First-principles data

## (La, Ta) co-doped monoclinic Hf0.5Zr0.5O2 (P21/c) with 3.12% La and 3.12% Ta on the cation sites, 0 GPa, Hf15Zr15LaTaO64 quasirandom supercell, single configuration
DFT-PBEsol results
remark: not checked against measurements
E − E_Pca2_1: -46.9 meV per formula unit

## Pbcn-phase HfO2 with Sn substituting 12.5% of the cations, 0 GPa, Hf28Sn4O64 quasirandom supercell, single configuration
DFT-PBEsol results
remark: not checked against measurements
E − E_Pca2_1: 21.6 meV per formula unit